DFT results

Calculations on monoclinic Bi$_2$Co$_3$S$_2$ (#12) with GGA-PBEsol (remark: doubtful: it includes the strain energy of another functional's geometry) yield an E$_f$ of -0.29 eV per atom.

With GGA-PBEsol, we obtain for rhombohedral CrAlWN$_3$ (#155) a mass per unit volume of 9.455 g/cm3, a mean nearest-neighbour distance of 2.053 angstrom, a lattice constant a of 4.803 angstrom, a lattice constant c of 16.08 angstrom and a ⟨d$_{NN}$⟩ (Al site, 6-fold coordination) of 2.074 angstrom.